Relaxed structures from a DFT study of S on O's site near the interface of amorphous HfO2 on monolayer MoS2

They can include metastable forms and reference structures, such as a clean host or a free molecule. Learned potentials proposed many of the starting structures, and made any amorphous part.

A periodic cell (H8Hf46Mo16O95S33, charge +4), relaxed in r2SCAN+rVV10:
198
Lattice="12.6898 0 0 0 10.9897 0 0 0 19.6023" pbc="T T T"
S 1.343 1.65 1.542
S 4.489 1.621 1.543
S 7.658 1.615 1.531
S 6.086 4.342 1.542
S 1.349 7.082 1.514
S 4.497 7.119 1.54
S 7.664 7.104 1.506
S 10.851 7.062 1.508
S 2.947 9.873 1.517
S 6.079 9.881 1.538
S 9.238 9.901 1.514
S 10.831 1.658 1.561
S 9.268 4.331 1.57
S 2.921 4.357 1.559
S 12.44 4.353 1.553
S 12.46 9.87 1.606
Mo 10.815 8.919 3.03
Mo 2.907 0.702 3.101
Mo 6.079 0.703 3.1
Mo 9.247 0.707 3.094
Mo 12.43 0.736 3.092
Mo 4.506 3.443 3.108
Mo 7.666 3.441 3.102
Mo 1.336 3.453 3.124
Mo 10.85 3.457 3.135
Mo 2.928 6.191 3.098
Mo 6.09 6.193 3.078
Mo 9.252 6.191 3.072
Mo 12.442 6.197 3.085
Mo 1.387 8.92 3.064
Mo 7.662 8.942 3.061
Mo 4.51 8.951 3.088
S 1.348 7.111 4.648
S 4.521 7.118 4.643
S 7.67 7.12 4.628
S 10.826 7.113 4.606
S 9.261 9.824 4.591
S 12.441 9.827 4.572
S 1.31 1.607 4.655
S 4.495 1.61 4.665
S 7.658 1.613 4.663
S 10.821 1.6 4.675
S 2.941 4.369 4.676
S 6.091 4.375 4.654
S 9.245 4.381 4.665
S 12.44 4.389 4.676
S 2.921 9.852 4.653
S 6.097 9.852 4.653
H 9.007 10.172 6.758
H 8.999 3.308 6.999
H 11.241 7.466 6.959
O 2.488 1.944 7.165
O 12.029 2.555 7.331
O 12.128 7.546 7.335
O 11.806 10.658 7.312
H 6.292 5.291 7.445
O 9.064 10.864 7.428
O 1.566 4.698 7.525
O 3.621 6.575 7.466
O 6.811 6.109 7.571
Hf 10.67 1.218 7.662
O 8.969 2.812 7.836
O 5.344 3.853 7.832
O 4.28 9.719 7.754
O 1.875 9.71 7.926
Hf 3.563 4.71 8.146
O 11.016 5.043 8.089
O 5.14 1.033 8.248
Hf 3.059 0.424 8.263
Hf 1.037 2.788 8.262
Hf 0.098 5.804 8.427
O 7.575 8.984 8.434
Hf 12.627 9.289 8.392
Hf 3.245 8.121 8.568
Hf 6.543 2.526 8.7
Hf 5.96 10.167 8.716
O 1.305 7.44 9.011
Hf 7.187 7.089 9.172
O 1.014 1.042 9.256
O 9.088 6.454 9.301
O 7.443 0.679 9.375
Hf 9.641 4.484 9.373
O 10.674 8.856 9.412
O 2.927 3.179 9.491
O 5.248 7.931 9.46
Hf 9.07 10.062 9.466
O 10.392 0.72 9.566
O 7.665 4.023 9.724
O 0.437 4.158 9.79
O 3.514 5.597 9.995
O 3.135 0.081 10.279
O 12.148 6.508 10.313
O 0.459 9.616 10.381
O 5.885 2.486 10.603
O 10.795 3.142 10.559
O 3.058 8.243 10.737
O 5.77 10.275 10.661
O 6.552 6.122 10.935
Hf 10.171 7.362 10.875
O 8.429 8.517 10.898
Hf 1.167 0.444 11.137
Hf 0.875 7.807 11.098
O 10.187 5.36 11.245
Hf 4.635 6.794 11.208
Hf 2.858 3.995 11.305
O 8.803 10.878 11.392
Hf 6.804 0.881 11.452
Hf 10.16 1.506 11.499
Hf 12.084 4.647 11.455
Hf 6.835 4.136 11.608
Hf 4.011 10.001 11.753
O 8.255 2.405 11.876
O 1.404 5.376 11.901
O 1.753 2.255 11.998
O 4.779 4.445 12.019
O 11.606 8.16 12.09
O 12.011 0.681 12.206
O 5.183 8.432 12.479
O 2.162 10.282 12.56
O 4.878 0.583 12.699
Hf 8.311 9.325 12.852
O 8.298 4.692 13.038
O 3.607 6.504 12.975
O 1.449 7.831 13.004
O 12.237 3.491 13.127
O 9.262 7.382 13.073
O 7.247 10.988 13.317
O 6.327 2.923 13.48
O 9.926 1.532 13.573
O 2.817 3.926 13.602
O 12.103 6.01 13.58
O 9.946 9.845 13.759
Hf 1.767 6.011 13.909
Hf 1.256 2.611 13.985
O 6.026 5.842 14.043
Hf 11.072 7.825 14.024
Hf 8.396 2.886 14.114
Hf 11.447 0.291 14.159
Hf 4.765 4.167 14.258
Hf 4.835 7.501 14.268
Hf 1.552 9.358 14.318
Hf 8.044 6.213 14.393
O 7.139 8.275 14.408
O 12.261 9.424 14.387
O 1.148 0.51 14.549
Hf 5.791 0.824 14.476
O 3.475 8.978 14.845
Hf 11.511 4.47 14.871
O 4.478 2.235 15.118
O 12.238 2.209 15.216
O 0.885 4.515 15.19
O 10.145 6.073 15.232
O 3.484 5.867 15.292
O 1.034 7.387 15.373
O 7.462 1.621 15.514
O 9.939 3.213 15.477
O 7.773 4.471 15.472
O 5.551 10.249 15.669
O 2.094 2.475 16.035
O 10.272 8.555 16.086
O 5.141 7.638 16.32
O 11.505 0.196 16.356
Hf 6.874 8.734 16.442
O 5.21 4.314 16.457
O 7.828 6.884 16.525
O 1.558 9.668 16.527
Hf 1.162 0.719 16.598
Hf 3.818 9.482 16.826
Hf 11.039 2.257 16.926
O 11.737 4.22 16.989
Hf 4.112 2.352 17.081
O 8.093 10.22 17.141
O 3.151 0.472 17.246
Hf 1.115 3.941 17.173
Hf 10.078 6.781 17.194
Hf 7.11 4.894 17.274
Hf 3.783 5.895 17.285
Hf 0.952 7.712 17.291
Hf 10.114 10.025 17.437
Hf 7.58 1.37 17.466
O 1.697 5.823 17.608
O 11.915 6.813 17.683
O 3.022 7.866 17.768
O 9.658 1.104 17.892
O 5.655 1.392 17.871
O 0.249 2.09 17.859
O 3.126 3.889 17.942
O 7.729 3.224 18.043
O 5.547 9.294 18.101
O 8.921 5.506 18.331
O 12.147 9.252 18.278
O 5.575 5.894 18.433
O 9.547 8.335 18.552
H 5.751 10.091 18.61
H 9.223 4.834 18.959
H 5.722 6.601 19.075
H 8.886 8.194 19.24
S 12.498 10.499 19.202

A periodic cell (H8Hf46Mo16O95S33, charge +6), relaxed in HSE06+D3(BJ):
198
Lattice="12.6898 0 0 0 10.9897 0 0 0 19.6023" pbc="T T T"
S 4.138 1.5 1.503
S 7.347 1.483 1.53
S 5.755 4.215 1.509
S 4.148 6.94 1.496
S 7.353 6.962 1.519
S 5.757 9.731 1.498
S 0.926 1.546 1.589
S 10.509 1.496 1.617
S 2.533 4.224 1.558
S 8.947 4.22 1.596
S 12.075 4.224 1.602
S 10.507 6.94 1.601
S 0.956 6.95 1.56
S 12.068 9.748 1.575
S 8.915 9.755 1.554
S 2.495 9.729 1.671
Mo 5.726 0.566 3.034
Mo 4.163 3.313 3.047
Mo 5.744 6.056 3.032
Mo 4.18 8.778 3.021
Mo 7.315 8.8 3.042
Mo 2.546 0.626 3.072
Mo 8.898 0.568 3.11
Mo 12.089 0.565 3.137
Mo 0.97 3.325 3.142
Mo 7.322 3.31 3.073
Mo 12.094 6.05 3.132
Mo 2.579 6.064 3.071
Mo 8.896 6.059 3.11
Mo 0.93 8.774 3.111
Mo 10.491 8.807 3.092
Mo 10.505 3.322 3.158
S 4.166 1.489 4.588
S 7.28 1.478 4.612
S 2.621 4.238 4.617
S 5.733 4.242 4.583
S 1.018 6.956 4.645
S 4.181 6.986 4.575
S 7.289 6.989 4.6
S 10.478 6.982 4.644
S 2.584 9.723 4.576
S 5.728 9.719 4.572
S 8.875 9.693 4.593
S 12.069 9.695 4.639
S 0.988 1.478 4.657
S 10.481 1.464 4.68
S 8.876 4.233 4.654
S 12.091 4.247 4.69
H 9.013 10.177 6.728
H 11.362 7.435 6.889
H 9.04 3.281 6.983
O 2.509 1.837 7.078
O 12.1 2.525 7.301
O 12.221 7.513 7.32
H 6.405 5.286 7.436
O 11.92 10.662 7.359
O 9.172 10.821 7.425
O 1.671 4.673 7.51
O 3.704 6.583 7.454
Hf 10.747 1.195 7.644
O 6.892 6.115 7.575
O 9.032 2.811 7.832
O 5.463 3.868 7.817
O 4.374 9.714 7.801
O 1.975 9.687 7.95
Hf 3.684 4.724 8.109
O 5.235 1.042 8.235
Hf 1.139 2.748 8.163
O 11.18 4.962 8.171
Hf 3.136 0.409 8.263
Hf 0.227 5.811 8.384
O 7.637 8.989 8.445
Hf 0.038 9.264 8.392
Hf 3.347 8.109 8.584
Hf 6.631 2.526 8.679
Hf 6.05 10.199 8.731
O 1.402 7.426 9.008
O 1.138 1.051 9.238
Hf 7.254 7.091 9.167
O 9.163 6.402 9.286
O 7.534 0.675 9.384
O 3.081 3.121 9.381
Hf 9.728 4.439 9.37
O 10.755 8.829 9.393
Hf 9.166 10.058 9.445
O 5.319 7.863 9.492
O 10.454 0.731 9.574
O 7.754 4.013 9.72
O 0.74 4.111 9.863
O 3.56 5.58 9.968
O 3.214 0.062 10.296
O 12.231 6.454 10.267
O 0.538 9.585 10.382
O 6.004 2.487 10.604
O 10.943 3.108 10.557
O 5.858 10.289 10.679
Hf 10.242 7.328 10.798
O 3.15 8.212 10.768
O 6.637 6.115 10.946
O 8.532 8.522 10.865
Hf 1.232 0.415 11.105
Hf 2.728 3.976 11.13
Hf 0.995 7.743 11.085
O 10.284 5.328 11.243
Hf 4.709 6.742 11.225
Hf 6.912 0.893 11.448
Hf 12.173 4.606 11.375
O 8.906 10.873 11.401
Hf 10.261 1.488 11.538
Hf 6.935 4.126 11.579
O 1.447 5.531 11.849
Hf 4.104 10.028 11.783
O 8.399 2.424 11.895
O 1.664 2.27 11.954
O 4.845 4.499 11.962
O 11.712 8.107 12.03
O 12.086 0.653 12.286
O 5.288 8.419 12.424
O 2.247 10.363 12.557
O 5.008 0.63 12.691
Hf 8.422 9.346 12.805
O 9.314 7.414 13.02
O 1.59 7.881 12.978
O 8.338 4.737 13.069
O 12.29 3.686 13.19
O 3.799 6.495 13.177
O 7.355 0.017 13.341
O 2.784 3.937 13.384
O 6.46 2.93 13.457
O 10.03 1.535 13.647
O 10.083 9.818 13.748
O 12.338 6.228 13.826
Hf 1.89 5.973 13.866
Hf 11.173 7.899 13.892
Hf 1.262 2.635 13.973
Hf 4.742 4.258 14.041
Hf 11.567 0.278 14.233
Hf 8.537 2.946 14.156
O 6.068 5.911 14.208
Hf 5.022 7.675 14.27
Hf 1.745 9.392 14.286
Hf 5.918 0.992 14.429
Hf 8.104 6.239 14.386
O 7.204 8.321 14.421
O 1.176 0.495 14.618
O 3.785 9.395 14.634
O 12.398 9.356 14.556
Hf 11.615 4.69 14.943
O 4.591 2.406 15.061
O 12.288 2.193 15.212
O 0.98 4.55 15.195
O 10.15 6.315 15.235
O 1.755 7.421 15.314
O 3.523 5.268 15.392
O 10.088 3.397 15.466
O 7.584 1.744 15.581
O 7.903 4.592 15.574
O 5.893 10.375 15.748
O 2.162 2.527 16.011
O 4.513 7.622 16.327
O 9.523 8.994 16.314
Hf 7.394 9.049 16.411
O 11.579 0.204 16.53
O 1.801 9.616 16.526
O 7.882 7.044 16.614
Hf 1.325 0.75 16.681
Hf 4.186 9.689 16.679
O 5.443 4.254 16.83
O 3.371 0.558 16.946
Hf 11.207 2.429 16.925
O 11.962 7.344 16.859
Hf 4.239 2.476 17.036
O 11.908 4.39 17.017
Hf 10.015 7.138 17.132
Hf 1.116 7.724 17.069
Hf 1.296 4.016 17.163
Hf 4.052 5.722 17.241
Hf 7.282 5.048 17.399
Hf 7.615 1.64 17.585
O 8.086 10.563 17.62
O 1.99 6.069 17.697
Hf 10.09 10.411 17.671
O 0.392 2.243 17.821
O 5.705 1.51 17.9
O 5.936 8.982 17.918
O 9.774 1.425 17.951
O 3.168 3.887 18.014
O 7.847 3.432 18.282
O 9.196 5.736 18.334
O 5.767 6.238 18.35
H 5.891 7.2 18.434
O 10.403 8.657 18.665
O 3.4 9.272 18.664
H 6.106 9.495 18.721
O 1.507 10.909 18.836
H 9.528 5.114 18.99
S 2.013 9.562 19.147
H 10.549 8.4 19.586

A periodic cell (H8Hf46Mo16O95S33, charge +5, net moment 1 μB), relaxed in HSE06+D3(BJ):
198
Lattice="12.6898 0 0 0 10.9897 0 0 0 19.6023" pbc="T T T"
S 7.578 7.051 1.547
S 1.222 1.596 1.621
S 4.375 1.574 1.583
S 7.567 1.563 1.558
S 10.761 1.579 1.616
S 2.807 4.316 1.619
S 5.985 4.306 1.562
S 9.191 4.298 1.601
S 12.351 4.308 1.621
S 10.77 7.023 1.608
S 1.245 7.051 1.616
S 4.392 7.062 1.583
S 5.972 9.815 1.567
S 9.161 9.837 1.569
S 12.337 9.818 1.617
S 2.822 9.841 1.666
Mo 12.334 0.649 3.148
Mo 5.979 0.654 3.1
Mo 9.146 0.656 3.115
Mo 4.415 3.397 3.118
Mo 7.573 3.395 3.097
Mo 2.839 6.149 3.145
Mo 5.996 6.147 3.09
Mo 9.147 6.142 3.112
Mo 4.418 8.886 3.128
Mo 7.567 8.885 3.076
Mo 10.748 8.886 3.108
Mo 2.807 0.681 3.157
Mo 1.232 3.403 3.172
Mo 10.758 3.404 3.161
Mo 12.353 6.139 3.152
Mo 1.234 8.885 3.151
S 7.552 1.571 4.642
S 6.004 4.324 4.633
S 7.564 7.073 4.631
S 10.722 7.06 4.642
S 6.007 9.809 4.643
S 9.142 9.783 4.601
S 10.715 1.545 4.683
S 1.206 1.557 4.68
S 4.422 1.574 4.664
S 2.865 4.314 4.683
S 9.138 4.317 4.661
S 12.336 4.327 4.702
S 1.259 7.055 4.687
S 4.442 7.064 4.654
S 2.831 9.811 4.679
S 12.329 9.783 4.652
H 9.001 10.184 6.726
H 11.357 7.434 6.812
H 8.999 3.27 6.972
O 2.501 1.848 7.104
O 12.048 2.52 7.33
O 12.18 7.503 7.311
H 6.34 5.27 7.414
O 3.644 6.559 7.447
O 11.837 10.643 7.365
O 9.094 10.829 7.435
O 1.606 4.654 7.496
O 6.824 6.099 7.56
Hf 10.69 1.192 7.651
O 8.981 2.806 7.824
O 5.4 3.847 7.815
O 4.316 9.687 7.799
O 1.911 9.661 7.941
Hf 3.616 4.698 8.086
O 11.097 4.96 8.144
O 5.179 1.019 8.228
Hf 1.095 2.733 8.171
Hf 3.081 0.38 8.253
Hf 0.154 5.786 8.363
O 7.581 8.967 8.444
Hf 12.664 9.248 8.381
Hf 3.282 8.083 8.575
Hf 6.564 2.505 8.678
Hf 5.995 10.182 8.714
O 1.339 7.394 9
O 1.074 1.014 9.214
Hf 7.184 7.07 9.155
O 9.089 6.386 9.278
O 7.472 0.661 9.387
O 3.014 3.112 9.389
Hf 9.658 4.425 9.352
O 10.686 8.81 9.392
Hf 9.101 10.044 9.449
O 5.255 7.842 9.48
O 10.388 0.711 9.578
O 7.689 3.988 9.719
O 0.653 4.096 9.832
O 3.493 5.566 9.955
O 12.155 6.431 10.246
O 3.154 0.052 10.281
O 0.468 9.562 10.375
O 10.863 3.09 10.536
O 5.932 2.466 10.6
O 5.791 10.275 10.661
Hf 10.166 7.308 10.792
O 3.085 8.196 10.754
O 6.568 6.087 10.932
O 8.463 8.504 10.87
Hf 1.157 0.405 11.089
Hf 2.682 3.968 11.136
Hf 0.918 7.715 11.063
O 10.212 5.308 11.234
Hf 4.643 6.722 11.212
Hf 12.101 4.58 11.352
O 8.83 10.852 11.407
Hf 6.837 0.874 11.455
Hf 10.183 1.474 11.531
Hf 6.868 4.103 11.579
O 1.369 5.495 11.839
Hf 4.044 10.004 11.762
O 1.576 2.265 11.927
O 8.316 2.405 11.891
O 4.769 4.463 11.95
O 11.633 8.062 12.029
O 12.001 0.64 12.257
O 5.237 8.398 12.399
O 2.188 10.363 12.523
O 4.941 0.597 12.692
Hf 8.34 9.317 12.818
O 1.507 7.847 12.945
O 9.225 7.388 13.03
O 8.268 4.707 13.079
O 3.719 6.479 13.14
O 12.2 3.669 13.168
O 2.723 3.898 13.379
O 7.282 10.983 13.35
O 6.379 2.899 13.455
O 9.946 1.518 13.637
O 10 9.79 13.75
Hf 1.823 5.951 13.857
O 12.274 6.21 13.852
Hf 11.092 7.865 13.896
Hf 1.175 2.613 13.957
Hf 4.676 4.211 14.038
Hf 11.48 0.261 14.221
Hf 8.446 2.918 14.164
O 5.991 5.873 14.157
Hf 4.951 7.647 14.249
Hf 1.661 9.382 14.225
Hf 8.014 6.214 14.4
O 7.107 8.295 14.447
Hf 5.839 0.933 14.451
O 12.32 9.337 14.503
O 1.067 0.504 14.561
O 3.713 9.361 14.595
Hf 11.535 4.651 14.936
O 4.529 2.362 15.084
O 12.194 2.202 15.196
O 0.91 4.511 15.173
O 10.059 6.276 15.23
O 1.772 7.416 15.275
O 3.472 5.25 15.371
O 9.989 3.373 15.472
O 7.497 1.705 15.595
O 7.795 4.564 15.581
O 5.756 10.338 15.772
O 2.095 2.482 15.995
O 4.53 7.587 16.3
O 9.377 8.953 16.326
O 1.71 9.643 16.339
O 11.426 0.189 16.464
Hf 7.215 8.999 16.475
O 7.777 7.004 16.632
Hf 1.247 0.71 16.656
Hf 3.985 9.614 16.665
O 5.359 4.231 16.848
O 11.893 7.342 16.777
Hf 11.112 2.393 16.92
O 11.826 4.36 17.002
Hf 1.068 7.706 17.023
O 3.282 0.513 17.05
Hf 4.16 2.436 17.059
Hf 1.208 3.973 17.142
Hf 9.95 7.124 17.117
Hf 3.964 5.691 17.234
Hf 7.201 5.029 17.417
Hf 7.539 1.615 17.607
O 1.875 5.998 17.62
O 7.967 10.516 17.647
Hf 9.981 10.373 17.657
O 0.294 2.2 17.799
O 5.636 1.516 17.944
O 9.686 1.382 17.964
O 3.079 3.855 18.005
O 5.712 9.017 17.985
O 7.801 3.413 18.277
O 9.132 5.731 18.332
O 5.662 6.191 18.383
O 2.819 8.785 18.395
H 5.761 7.143 18.544
O 10.397 8.639 18.637
O 1.19 10.74 18.653
H 5.908 9.559 18.764
H 9.464 5.128 19.009
S 1.529 9.346 19.076
H 10.623 8.376 19.543

A periodic cell (H8Hf46Mo16O95S33, charge +4), relaxed in HSE06+D3(BJ):
198
Lattice="12.6898 0 0 0 10.9897 0 0 0 19.6023" pbc="T T T"
S 7.684 7.073 1.546
S 1.381 1.615 1.576
S 4.524 1.59 1.588
S 7.683 1.59 1.568
S 10.87 1.622 1.583
S 2.963 4.325 1.605
S 6.111 4.325 1.581
S 9.296 4.308 1.585
S 12.484 4.322 1.583
S 1.401 7.04 1.561
S 10.891 7.016 1.554
S 4.533 7.086 1.597
S 2.999 9.84 1.562
S 6.106 9.845 1.582
S 12.521 9.841 1.625
S 9.248 9.889 1.563
Mo 10.859 8.884 3.031
Mo 2.942 0.671 3.121
Mo 6.112 0.671 3.121
Mo 9.28 0.686 3.106
Mo 12.478 0.708 3.096
Mo 1.374 3.418 3.138
Mo 4.542 3.411 3.132
Mo 7.699 3.416 3.108
Mo 10.885 3.43 3.132
Mo 2.965 6.156 3.13
Mo 6.125 6.164 3.11
Mo 9.276 6.157 3.083
Mo 12.489 6.162 3.103
Mo 1.423 8.88 3.079
Mo 4.546 8.917 3.122
Mo 7.694 8.907 3.079
S 12.477 9.796 4.548
S 10.861 1.578 4.65
S 9.281 4.348 4.649
S 7.712 7.089 4.632
S 10.859 7.087 4.589
S 9.301 9.795 4.573
S 1.344 1.575 4.651
S 4.529 1.577 4.667
S 7.694 1.591 4.654
S 2.972 4.33 4.678
S 6.131 4.339 4.652
S 12.473 4.354 4.663
S 1.383 7.08 4.652
S 4.555 7.083 4.659
S 2.952 9.819 4.652
S 6.136 9.822 4.656
H 9.051 10.124 6.694
H 11.288 7.403 6.878
H 9.018 3.323 7.084
O 2.49 1.972 7.179
O 11.844 10.639 7.231
O 12.039 2.555 7.311
O 12.149 7.486 7.3
H 6.282 5.352 7.383
O 9.122 10.793 7.38
O 6.702 6.217 7.509
Hf 10.708 1.185 7.58
O 1.587 4.715 7.55
O 3.63 6.57 7.579
O 5.321 3.827 7.77
O 4.288 9.756 7.795
O 8.973 2.768 7.877
O 1.88 9.732 7.907
O 5.154 1.034 8.245
Hf 3.582 4.685 8.206
Hf 3.07 0.463 8.277
Hf 1.035 2.806 8.266
O 11.006 4.996 8.264
Hf 12.63 9.261 8.321
Hf 0.104 5.79 8.475
O 7.548 8.95 8.462
Hf 6.553 2.528 8.627
Hf 3.231 8.175 8.557
Hf 5.957 10.172 8.813
O 1.284 7.469 9.009
O 1.005 1.069 9.245
Hf 7.173 7.026 9.174
O 7.485 0.62 9.287
O 9.063 6.37 9.344
O 10.672 8.78 9.341
Hf 9.091 10.024 9.399
O 10.448 0.675 9.487
O 2.951 3.153 9.522
O 7.511 4.246 9.546
Hf 9.619 4.355 9.491
O 5.273 8.027 9.522
O 0.54 4.206 9.806
O 3.662 5.491 10.115
O 3.101 0.134 10.299
O 0.396 9.657 10.291
O 12.2 6.499 10.39
O 5.949 2.472 10.518
O 11.063 3.115 10.532
O 3.037 8.241 10.7
Hf 10.179 7.284 10.805
O 8.443 8.477 10.838
O 5.736 10.508 10.753
O 6.476 6.13 10.998
Hf 1.117 0.452 11.119
Hf 0.894 7.906 11.078
O 8.516 2.554 11.166
Hf 4.616 6.91 11.207
O 10.237 5.287 11.278
Hf 7.079 0.976 11.408
Hf 10.27 1.517 11.367
Hf 2.934 3.932 11.363
O 8.882 10.849 11.356
Hf 6.861 4.09 11.504
Hf 12.175 4.621 11.492
Hf 3.989 10.112 11.795
O 1.475 5.321 11.929
O 1.719 2.253 12.013
O 11.608 8.241 12.017
O 4.873 4.158 12.234
O 12.014 0.684 12.269
O 2.007 10.142 12.429
O 5.157 8.513 12.458
Hf 8.252 9.221 12.754
O 9.284 7.306 12.977
O 1.477 7.799 12.987
O 4.447 0.499 13.078
O 6.788 2.345 13.09
O 8.191 4.609 13.065
O 3.749 6.416 13.059
O 7.081 10.785 13.164
O 12.212 3.519 13.283
O 9.754 1.551 13.414
O 2.738 3.948 13.635
O 12.154 6.079 13.56
O 9.884 9.71 13.721
Hf 1.795 6.003 13.903
Hf 11.123 7.886 13.856
Hf 1.253 2.547 13.995
Hf 11.165 0.256 14.159
O 6.045 5.873 14.159
Hf 8.431 2.925 14.273
Hf 4.609 4.413 14.315
Hf 4.983 7.632 14.272
O 7.162 8.229 14.335
Hf 1.586 9.376 14.305
Hf 5.839 0.858 14.384
Hf 8.058 6.216 14.39
O 12.245 9.49 14.497
O 1.657 0.5 14.56
O 3.511 9.002 14.848
Hf 11.534 4.668 14.942
O 4.77 2.491 15.074
O 0.867 4.544 15.242
O 10.167 6.298 15.237
O 12.408 1.745 15.29
O 1.18 7.421 15.341
O 10.155 3.219 15.383
O 3.45 5.829 15.39
O 7.503 1.703 15.633
O 7.867 4.495 15.559
O 5.724 10.318 15.706
O 2.211 2.584 16.026
O 10.624 0.295 16.116
O 5.282 7.799 16.262
O 9.249 8.886 16.343
Hf 1.395 0.745 16.546
O 7.768 6.884 16.507
Hf 7.052 8.921 16.482
O 5.221 4.448 16.588
O 1.552 9.694 16.602
Hf 3.974 9.476 16.811
Hf 11.101 2.217 16.921
Hf 4.194 2.493 17.031
O 11.785 4.213 17.004
O 3.345 0.512 17.12
Hf 1.143 3.94 17.201
Hf 9.863 7.11 17.181
Hf 1.034 7.723 17.239
Hf 7.093 5.049 17.347
O 11.788 7.405 17.316
Hf 3.777 5.887 17.39
Hf 7.529 1.616 17.632
O 1.626 5.85 17.696
O 3.116 7.867 17.73
Hf 9.811 10.335 17.686
O 7.815 10.525 17.688
O 0.322 2.049 17.791
O 5.616 1.625 18.006
O 3.135 3.942 17.996
O 9.629 1.428 18.097
O 5.638 9.206 18.137
O 7.65 3.459 18.263
O 8.998 5.657 18.309
O 5.577 6.109 18.48
O 11.789 10.47 18.472
O 9.701 8.496 18.744
H 5.908 9.91 18.735
H 9.32 4.993 18.926
H 5.706 6.985 18.863
S 0.329 9.896 19.211
H 10.182 8.252 19.541
